Crystal, Symmetry, Theory, Energy of formation [eV/atom]
orthorhombic ordered Sr0.75Ca0.25Au2Al, Imm2, r2SCAN, -0.70
PtAg2, P2/m, r2SCAN, -0.04